CaGeF4 (Amm2) was studied in PET-MAD-S 1.6 (machine-learned potential) (remark: without LO-TO splitting), where its highest Γ-point phonon frequency equals 392 cm-1. Pb2Sn2Te3Se (Cm) was studied in HSE06 hybrid DFT, where its formation enthalpy equals -0.39 eV atom⁻¹. TaRu3Ga2 (P4/mmm) was studied in MS-B86bl, where its formation enthalpy equals -0.48 eV atom⁻¹. Within r2SCAN+rVV10, SnGeSeTe (P21/m) (+1% uniaxial strain along [010]) is found to have a computed smallest valence-to-conduction band gap at the same k-point of 0.641 eV.